the gas-phase reaction La(iPr-amd)3 → La(iPr-amd)2 + iPr-amd (iPr-amd: N,N'-diisopropylacetamidinato) was studied in ωB97M(2)//PBE0-D3(BJ) (remark: not checked against measurements; the functionals disagree widely), where its bond dissociation enthalpy, ΔH_298 equals 476.8 kJ/mol.
wurtzite AlN with La on 16.7% of the cation sites ((0001) film at -1% biaxial strain, one quasi-random Al40La8N48 cell, single domain) was studied in r2SCAN+rVV10 (remark: not checked against measurements), where its stiffness coefficient C11 equals 297 GPa, its stiffness coefficient C12 equals 145 GPa, its stiffness coefficient C13 equals 108 GPa, its stiffness coefficient C33 equals 324 GPa and its stiffness coefficient C44 equals 77 GPa.
the gas-phase dissociative electron attachment e⁻ + Si(CF3) → Si + CF3⁻ was studied in ωB97M-V//ωB97X-D3(BJ) (remark: not checked against measurements), where its thermochemical threshold at 0 K equals 1.10 eV.
An O atom (bonded to 1 In and 3 Zn; 3.67 Å from the defect) at an O vacancy holding two H (charge +2; as one H on metal and a hydroxyl; the missing O was bonded to 1 In and 3 Zn; nearest metals Zn at 1.9 Å, Zn at 2.2 Å, In at 2.3 Å, Zn at 2.8 Å and Zn at 3.1 Å) in amorphous InZnO_x (In/Zn = 1/5) was studied in HSE06 on r2SCAN geometries (remark: such values missed their lab check; a learned potential made the glass), where its ¹⁷O C_Q equals -3.03 MHz.
Within harmonic transition-state theory on optB88-vdW//rev-vdW-DF2, the reaction Ru(PhEt)(chd)* → Ru(chd)* + PhEt* on Ru(10-15) (PhEt: ethylbenzene, chd: 1,3-cyclohexadiene) (remark: the same calculation in rev-vdW-DF2 missed its lab check on barriers; the barrier may be too low, as DFT didn't follow the whole path) is found to have a log₁₀(k_−1/s⁻¹), reverse step, per site with θ = 1 for each reacting adsorbate, T = 300 °C of 6.7 and a log10 of the reactive sticking probability at 300 °C of 0.0.
the gas-phase dissociation guan⁺ (rearranged) → CH3CHNC(N(CH3)2)NCH(CH3)2 + CH3⁺ (parent molecule: the neutral radical of the N,N'-diisopropyl-2-dimethylamidoguanidinato ligand) was studied in ωB97M-V//ωB97X-D3(BJ) (remark: not checked against measurements), where its reaction energy for dissociation at 0 K equals 5.21 eV.
The etch step *Ga + *OH + HF(g) → *Ga-F + H2O(g) (HF turning OH into H2O, with its F going to Ga) on amorphous InGaZnO$_4$ surface with an OH density of 6.9 nm⁻² (cell area 1.16 nm²) was studied in rev-vdW-DF2//r2SCAN+rVV10 (remark: not checked against measurements; one patch of a glass that a learned potential made; the barrier may be largely the molecule's release from another site; the surface is metastable, as it has a lower form), where its forward activation barrier starting from the adsorbed reactant equals 0.27 eV, its E$_{TS}$ relative to the separated reactants equals -0.52 eV, its reverse barrier from the adsorbed products equals 0.45 eV and its overall activation energy with desorption included, taken as the largest climb from any state to a later one equals 0.61 eV.
Within transition-state theory on r2SCAN+rVV10, the reaction O-H* + Hf(OiPr)4 → O-Hf(OiPr)3* + iPrOH (Hf(OiPr)4 = tetraisopropoxohafnium) at a full inhibitor layer of acetic acid (bound by AcOH + OH* → C2H3O2* + H2O; 3.4 per nm²), less one molecule per cell, on amorphous SiO2 with 4.1 OH per nm² (1.45 nm² cell, gas at 10 Pa) (remark: not checked against measurements; one patch of a glass that a learned potential made; the separated products may be too high; the slab has a lower form; with estimated vibrations) is found to have an Arrhenius activation energy for desorption of the gaseous product at 250 °C of 0.86 eV, a log10(A$_{des}$ / s⁻¹) for the gaseous product at 250 °C of 17.6 and a 250 °C desorption rate constant of the gaseous product, as log10(k/s⁻¹) of 9.3.
Within HSE06, interstitial O in amorphous In-Zn oxide (In:Zn = 1:3) (at a site where it rests at charge 0 as a peroxide ion, with O bonded to Zn at 2.00 Å, Zn at 2.08 Å, Zn at 2.22 Å, and O bonded to Zn at 2.04 Å, In at 2.13 Å, Zn at 2.13 Å) (remark: a learned potential made the glass; not checked against measurements, and a related check on crystals missed; the RPA puts such levels lower in energy; one site in one model) is found to have a (0/2−) defect level below the bottom of the conduction band of 0.57 eV.
the gas-phase dissociative electron attachment e⁻ + Si(NEt2)(OMe)3 → Si(OMe)3⁻ + NEt2 was studied in r2SCAN-D4//ωB97X-D3(BJ) (remark: not checked against measurements), where its thermochemical threshold at 0 K equals 2.73 eV.
Within rev-vdW-DF2, an ordered monolayer of the amine C18H39N (R-NH2 → RNH2*, R = octadecyl) on clean alpha-Al$_2$O$_3$ (0001) (areal density 2.56 nm⁻², 1-molecule supercell) (remark: not checked against measurements) is found to have an energy of reaction per attached molecule starting from the unfunctionalised substrate and the gas (negative if downhill) of -3.25 eV and a monolayer formation energy per unit area from the uncoated surface and the gas (negative if favourable) of -8.3 eV/nm².
Within HSE06, a sulfur-on-oxygen substitution in monoclinic Ga$_2$O$_3$ (energetically preferred configuration in each charge state) (remark: not checked against measurements) is found to have a relaxation volume in charge state 0 of 11.1 Å^3, a dE_f/dε for biaxial strain in the (001) plane, tension positive, q = 0 of -113 meV/% and a formation energy change per unit tensile strain under [100] uniaxial stress, defect charge 0 of -4 meV/%.